## Cs2RbBe2TaO6 [P-3m1]
hybrid DFT (HSE06) results
volume: 15.9 Å³/atom

## Sb3AsTe3 [R3m]
r2SCAN+rVV10 results
volume: 30.3 Å³/atom